DFT results

We ran DD-PBE0 on HSE06 geometries on arsenic substituting for oxygen (As_O) in m-HfO2 (charge 0, spin 1/2, on the O site with 3 Hf at a mean 2.08 Å, about C1 symmetry, nucleus: O with 3 Hf at 2.07 to 2.21 Å, 2.59 Å from the atom with the most spin) (remark: this charge is never the stable one) and found that its Fermi contact hyperfine coupling a_iso of ¹⁷O is -17.8 MHz, its anisotropic part b of the ¹⁷O hyperfine interaction (A∥ = a_iso + 2b) is -7.27 MHz and its site spin magnetisation (Voronoi-cell integration) is 0.046 electrons.
We ran r2SCAN on HSE06 geometries on the magnesium–vacancy complex (Mg_Zn–V_Zn) in InGaZnO4 (space group P2/m, #10) (Ga and Zn ordered in rows, charge -1, spin 1/2, about C1 symmetry, nucleus: O with 1 Ga at 1.89 Å and 1 Zn at 1.99 Å, with the most spin) (remark: this charge is never the stable one; in a test radical the isotropic part was over 25% off the all-electron value) and found that its Fermi contact hyperfine coupling a_iso of ¹⁷O is -90.6 MHz and its anisotropic part b of the ¹⁷O hyperfine interaction (A∥ = a_iso + 2b) is -113 MHz.
When copper in an interstitial position (Cu_i) in α-Al2O3 (charge +2, spin 1/2, about Ci symmetry, nucleus: O with 4 Al at 1.89 to 2.08 Å and 1 Cu at 2.06 Å, 2.06 Å from the atom with the most spin, mean of 2 alike) is calculated with HSE06, the Fermi contact hyperfine coupling a_iso of ¹⁷O is 4.07 MHz, the anisotropic part b of the ¹⁷O hyperfine interaction (A∥ = a_iso + 2b) is -0.61 MHz, the ¹⁷O quadrupolar coupling constant C_Q is 2.04 MHz, the η_Q is 0.62, the site spin magnetisation (Voronoi-cell integration) is -0.005 electrons and the integrated p spin density inside the atomic PAW sphere is -0.003 electrons.
We ran PBEsol on HSE06 geometries on rhenium substituting for silicon (Re_Si) in low quartz (SiO2) (charge -1, spin 2, about C2 symmetry, nucleus: O with 1 Si at 1.57 Å and 1 Re at 1.95 Å, 1.95 Å from the atom with the most spin, mean of 2 alike) (remark: the ground state is unsure) and found that its Fermi contact hyperfine coupling a_iso of ¹⁷O is -3.95 MHz, its anisotropic part b of the ¹⁷O hyperfine interaction (A∥ = a_iso + 2b) is 2.49 MHz, its ¹⁷O quadrupolar coupling constant C_Q is -3.72 MHz and its site spin magnetisation (Voronoi-cell integration) is 0.199 electrons.